Calculated properties

La2Si2O7 with an amorphous structure, reaction La-O + NH3 → La-NH2 + H-O of one molecule with one La-O bond, arithmetic mean across 3 typical bonds | rev-vdW-DF2 on r2SCAN+rVV10 geometries (remark: the same calculation in r2SCAN+rVV10 missed its lab check on reaction energies; a learned potential made the glass; the search is unsure in glasses with a metal; at some sites the attacked bond doesn't fully break; at some sites it includes a lasting rearrangement of the glass) | energy change on reaction, starting from the free gas and the gas-free glass (negative when favoured): 1.23 eV
α-Al2O3(1-102) after hydroxylation, with 4.1 OH/nm² in terminal and 4.1 OH/nm² in bridging positions, O atom (bonded to C, and to Al of the surface) of intact adsorbed acetylacetone (enol), coverage = 0.82/nm2 | PBEsol ΔSCF on r2SCAN+rVV10 geometries (remark: at best metastable, as a reacted form is lower) | O 1s binding energy (referenced to the vacuum level of the adsorbate-free surface, calibrated to one measured line): 537.25 eV | ΔBE(O 1s) vs. the substrate peak: 1.39 eV
Rh(100) with adsorbed SiCl2 | optB88-vdW//rev-vdW-DF2 (remark: the same calculation in rev-vdW-DF2 missed its lab check; some starts fell apart, so it may be short-lived) | chemisorption or physisorption energy (negative if bound): -3.52 eV | E_f [HCl(g)/SiH4(g)/H2(g) reference]: -3.77 eV
substitutional Ni on the Al site at the Σ5 (310)[001] symmetric tilt grain boundary in L1₂-ordered Al3Sc, 1 solute atom per 1.06 nm² | PBEsol (remark: not checked against measurements) | solute-induced change in the work of separation per solute atom in the Rice-Wang model, lowest-energy site on either fracture surface (negative = embrittling): 0.40 eV
bare AlN(10-10) surface, surface Al atom (bonded to 3 N, and to Cl of the adsorbate; level with the adsorbate-free surface's top heavy atom; Al-N 1.79 to 1.90 Å, Al-adsorbate Cl 2.26 Å; one of 2 alike) beside the adsorbed product of the step TiCl4 → TiCl3* + Cl*, coverage = 1.08/nm2 | PBEsol ΔSCF on r2SCAN+rVV10 geometries (remark: its lab check passed, but had no case like this; the product may have lower forms) | ΔBE(Al 2p3/2) vs. the substrate peak: 0.34 eV
α-cristobalite SiO2(101) with 4.9 single silanols per nm², then modified (added HF: 1.2 per nm²), recoil ejection of H2O from the surface, kick along the outward normal to the group H2O as a whole, which has no covalent bonds to the surface and whose H lies 0.12 Å below the highest atom, 1.63 nm² cell at 0 K, one trajectory after a recoil of 0.8522 eV | r2SCAN molecular dynamics (remark: may be off, as the trajectory didn't conserve energy well) | maximum restoring force on H2O: 0.42 eV/Å | vertical displacement of H2O at maximum force: 0.81 Å | off-normal angle of the H2O trajectory as it gets clear of the surface: 15 deg | E∥ of H2O as it clears the surface: 0.01 eV | kinetic energy of the H2O group about its centre of mass as it comes free: 0.01 eV | instantaneous kinetic energy of the substrate atoms as the H2O breaks clear: 0.02 eV
rhombohedral AlLaO3, Ga(La) defect | r2SCAN | r_min(Ga–O), charge state q = +2: 2.04 Å | off-centre displacement of the Ga atom at charge +2: 0.72 Å | r_min(Ga–O), charge state q = +1: 1.95 Å | off-centre displacement of the Ga atom at charge +1: 0.76 Å | r_min(Ga–O), charge state q = 0: 1.96 Å | off-centre displacement of the Ga atom at charge 0: 0.74 Å
(0001) surface of β-Si3N4 with NH2 and NH coverages of 6.0 and 6.0 nm⁻², adsorbed product of the step N-H* + TaCl5 → N-TaCl4* + HCl, coverage = 0.67/nm2 | r2SCAN on r2SCAN+rVV10 geometries (remark: the product may have lower forms) | vacuum level (VL) shift due to the adsorbate, referenced to the adsorbate-free surface: 1.71 eV
Si(110) with adsorbed H covering the rest of the surface, band of the Ge-Si stretch of SiH2 bonded to Cl and Ge (one mode per cell) at the reacting site after the step SiH2Cl2(g) → SiH2Cl* + Cl* (at two bonded surface atoms (bare Ge and bare Ge)), 1.3 nm² supercell | r2SCAN+rVV10 (remark: not checked against measurements; the product may have lower forms; less sure, as it couples to atoms that were held) | IR intensity per cell from the dynamic dipole normal to the surface: 0.0 km/mol
hexagonal Ru (space group P6_3/mmc, No. 194), B(i) defect, 96 atoms in the defect-free supercell | r2SCAN | q_Bader(B): -0.05 e | minimum B-Ru distance: 2.02 Å | number of atoms in the first coordination shell around B: 6 | relaxation volume: 8.7 Å3 | lowest principal component of the defect's elastic dipole: 17.8 eV | second-highest elastic dipole eigenvalue: 17.8 eV
gaseous ZrCl3(OSiMe3), name: trichloro(trimethylsiloxo)zirconium | G0W0@ωB97X-D3(BJ)//ωB97X-D3(BJ) (remark: not checked against measurements) | EB of occupied level 1 (numbered from the HOMO, degenerate levels grouped): 11.1 eV | EB of occupied level 2 (numbered from the HOMO, degenerate levels grouped): 11.6 eV | EB of occupied level 3 (numbered from the HOMO, degenerate levels grouped): 11.9 eV | EB of occupied level 4 (numbered from the HOMO, degenerate levels grouped): 12.3 eV | EB of occupied level 5 (numbered from the HOMO, degenerate levels grouped): 12.9 eV | EB of occupied level 6 (numbered from the HOMO, degenerate levels grouped): 13.2 eV
the transition state of the gas-phase protolysis InCl3 + HBr → InBrCl2 + HCl, singlet path | ωB97X-D3(BJ) | imaginary frequency magnitude: 555 cm^-1 | Hirshfeld partial charge summed over the first reactant's atoms: -0.06 e
near-interface Ga vacancy, SiO2 on (1-100) GaN, 4.3 Å into the GaN from interface 2, at a site bonded to 4 N, Fermi level at the VBM of GaN, against α-Ga | r2SCAN (remark: one site in one model; the defect moves or rebonds away from this site; not checked against measurements) | formation energy for a defect charge of +1: 7.34 eV
Ge-Ge bond oxidation by HO2⁻ in water (Ge cluster model GeHF2-GeH3), alternative path (not the lowest found) via multi-step oxidation, 3 extra explicit waters, 1 M etchant | PBE0-D3(BJ)/SMD//B3LYP-D4 (remark: this method missed its lab check; rough, as a constrained structure stands in for a saddle; ωB97M-V's barriers for Ge and SiGe are far above those from measured etch rates) | ΔG‡(25 °C, largest rise from reactants or any earlier minimum): 104.1 kJ mol⁻¹
gas-phase conversion of SiHCl2I to SiCl2I2 via protonolysis by HI with release of H2 | transition-state theory with Eckart tunneling on ωB97M-V//ωB97X-D3(BJ) (remark: this method missed its lab check on rates) | decadic logarithm of the reaction rate constant in cm³ per molecule per second at 100 °C in the high-pressure limit: -39.5 | decadic logarithm of the reaction rate constant in cm³ per molecule per second at 200 °C in the high-pressure limit: -34.0 | decadic logarithm of the reaction rate constant in cm³ per molecule per second at 300 °C in the high-pressure limit: -30.4 | decadic logarithm of the reaction rate constant in cm³ per molecule per second at 400 °C in the high-pressure limit: -27.8
4H-SiC (space group P63mc), Be on Si's site next to Sc on Si's site, 4H polytype, charge 0, spin 1/2, on the quasi-cubic site of Si and the quasi-cubic site of Si, about C1 symmetry, nucleus: Sc with 5 C at 2.12 to 2.91 Å, part of the defect, 3.79 Å from the atom with the most spin | r2SCAN on HSE06 geometries (remark: transition-metal guests' couplings missed their lab check) | scandium-45 isotropic hyperfine constant: 20.4 MHz | b(⁴⁵Sc) (where A∥ = a + 2b): 11.3 MHz
gaseous SFCl, name: chlorofluorosulfur | binary-encounter-Bethe (BEB) theory on G0W0 levels//ωB97X-D3(BJ) (remark: not checked against measurements) | total electron-impact ionization cross section Q_ion(10 eV): 0.0146 Å² | total electron-impact ionization cross section Q_ion(12 eV): 0.293 Å² | total electron-impact ionization cross section Q_ion(15 eV): 0.970 Å² | total electron-impact ionization cross section Q_ion(20 eV): 2.53 Å² | total electron-impact ionization cross section Q_ion(30 eV): 4.95 Å² | total electron-impact ionization cross section Q_ion(50 eV): 7.09 Å²
initially adsorbate-free Al(111) slab with O added at an areal density of 10.9 nm⁻², recoil ejection of O from the surface, one trajectory with 10.81 eV imparted along the outward normal to O lying 0.02 Å below the uppermost atom and held to the surface by 3 O-Al bonds, 0.83 nm² surface cell at 0 K | r2SCAN molecular dynamics | upward displacement of the O atom at 57.97 fs: 3.54 Å | upward displacement of the O atom at 73.2 fs: 4.06 Å
Al2O3/4H-SiC(0001) interface, interstitial H (charge +1; 1.2 Å into the amorphous Al2O3 from the interface at the Si face (0001) of 4H-SiC; nearest its centre are H at 0.0 Å, O at 1.0 Å and Si at 2.3 Å) in a stack | PBEsol on HSE06 geometries (remark: atoms' shifts narrowly missed their lab check; one small model of the interface) | initial-state O 1s XPS shift produced by the defect at a single atomic site 1.0 Å from its center: 3.05 eV | initial-state Si 2p XPS shift produced by the defect at a single atomic site 2.3 Å from its center: 1.13 eV | initial-state O 1s XPS shift produced by the defect at a single atomic site 2.3 Å from its center: 0.43 eV | initial-state Al 2p XPS shift produced by the defect at a single atomic site 2.4 Å from its center: 0.83 eV | initial-state O 1s XPS shift produced by the defect at a single atomic site 2.5 Å from its center: 0.60 eV | initial-state O 1s XPS shift produced by the defect at a single atomic site 2.7 Å from its center: 0.41 eV
tetragonal O4SiZr (space group I4_1/amd, No. 141), Y(Zr)–F(O) complex, charge +1, spin 1/2, about C1 symmetry, nucleus: O with 1 Si at 1.66 Å and 2 Zr at 2.23 to 2.28 Å, 2.44 Å from the atom with the most spin | HSE06 (remark: the sign means little, as η is near 1) | ¹⁷O quadrupolar coupling constant CQ: 4.04 MHz | quadrupole asymmetry parameter: 0.90
the gas-phase protolysis SiHCl(CH3)2 + H2 → SiH2ClCH3 + CH4 | transition-state theory with Eckart tunneling on r2SCAN-D4//ωB97X-D3(BJ) (remark: the same calculation in ωB97M-V missed its lab check on rates) | decadic logarithm of the reaction rate constant in cm³ per molecule per second at 100 °C in the high-pressure limit: -48.8 | decadic logarithm of the reaction rate constant in cm³ per molecule per second at 200 °C in the high-pressure limit: -41.2 | decadic logarithm of the reaction rate constant in cm³ per molecule per second at 300 °C in the high-pressure limit: -36.2 | decadic logarithm of the reaction rate constant in cm³ per molecule per second at 400 °C in the high-pressure limit: -32.6
a Mo vacancy near the interface of amorphous HfO2 on monolayer MoS2, 3.0 Å into the monolayer MoS2 from interface 1, at a site bonded to 6 S, Fermi level at the VBM of monolayer MoS2, against bcc Mo | HSE06+D3(BJ) (remark: one site in one model; the carrier is trapped on other atoms nearby; not converged with the cell's size; a hybrid's energy for a metal is a doubtful reference; not checked against measurements) | formation energy for a defect charge of -2: 10.32 eV | formation energy for a defect charge of -3: 12.46 eV
W(CH3)6_ads + H_ads → W(CH3)5_ads + CH4_ads on the Si-terminated tetragonal WSi2(112) surface pre-covered by 7.2 hydrogen atoms per square nanometre, 1.24 nm² surface supercell | r2SCAN+rVV10//rev-vdW-DF2 (remark: the same calculation in rev-vdW-DF2 missed its lab check on clean surfaces' barriers; the layer rearranges into a higher form than its reference, and a lower one may exist) | activation barrier with respect to the separately adsorbed reactants: 0.51 eV
OH⁻ + N(CH3)4⁺ cleavage of the Si-O bond, borosilicate glass cluster model Si(OH)3-OB(OH)2, in water, 3 additional explicit water molecules, 1 M preassociated etchant, associative pathway | ωB97M-V/SMD//B3LYP-D4 (remark: this method missed its lab check; the change with temperature is unreliable) | ΔG‡(80 °C, largest rise from reactants or any earlier minimum): 57.3 kJ mol⁻¹ | common logarithm of the transition-state theory (TST) rate per bond per second with 1 molar pre-associated etchant at 80 °C: 4.4